Computed values

Task: estimate the rev-vdW-DF2 result for Mo-site Fe in free-standing 2H-MoS2 single layer (remark: such values missed their lab check).
Answer: (2+/+) level relative to the valence band maximum -0.45 eV, (2+/+) level's depth below the conduction band minimum 2.18 eV, absolute (+2/+1) transition level (vacuum level = 0) -6.61 eV, (+/0) level relative to the valence band maximum 0.46 eV, (+/0) level's depth below the conduction band minimum 1.26 eV and absolute (+1/0) transition level (vacuum level = 0) -5.70 eV

Q: What does r2SCAN+rVV10 give for Si-doped polar orthorhombic ZrO2 (Pca2₁) with Si on 6.25% of cation sites (polar-phase (001) in-plane lattice, ε∥ = -2%, this phase in its lowest-energy epitaxial orientation, single quasirandom Zr30Si2O64 supercell)?
A: The cell volume divided by the number of cation sites is 32.91 Å³ and the half the trace of the in-plane stress tensor (tensile positive) is -7.3 GPa.